First-principles data

According to DFT-HSE06, Ti$_{2}$Pd$_{2}$InSb in Ama2 (at 2.5 GPa) has a computed smallest valence-to-conduction band gap at the same k-point of 0.758 eV. According to DFT-r2SCAN, Au$_{2}$In$_{2}$Bi in P$\bar{3}$m1 has an enthalpy of formation of -0.15 eV/atom. According to DFT (LDA), Mn$_{2}$Ga$_{3}$ in P$\bar{3}$m1 (biaxial ε$_{∥}$ = -3.6%, (0001) plane) has a DOS within ~0.2 eV of E$_{F}$ of 0.542 states/eV per atom, a spin polarization near the Fermi level of 16.43 %, a highest spin magnetic moment among all atomic sites of 1.309 μB, a strain energy per atom of 45.08 meV per atom and a mean biaxial stress (tension positive) of -15.55 GPa. According to DFT-HSE06, LaSiNbO$_{6}$ in P$\bar{3}$1c has a volumetric mass density of 5.247 g/cm³, a ⟨d$_{NN}$⟩ of 1.888 Å, an a-axis length of 5.025 Å, a unit-cell parameter c of 10.30 Å and a mean distance d$_{avg}$ of the 6 nearest atoms from the Si site of 1.795 Å. At the DFT-HSE06 level, wurtzite CdSe in P63mc (+2.4% uniaxial strain along [1-100]) shows a computed bandgap of 1.47 eV. As measured, unstrained CdSe (P63mc) has a band gap of 1.7 eV (bulk). According to GAM, Nb$_{4}$P$_{5}$ in I4/m (biaxial ε$_{∥}$ = -0.5%, (001) plane) has a DOS within ~0.2 eV of E$_{F}$ of 0.501 states/eV per atom. According to DFT (LDA), CdSn$_{3}$O$_{4}$ in P4mm has a hole effective mass (harmonic mean over directions) of 0.914 mₑ. At the DFT-PBEsol level, Ag$_{2}$AlGaO$_{4}$ in C2/m shows a mean atomic volume of 11.4 Å³/atom.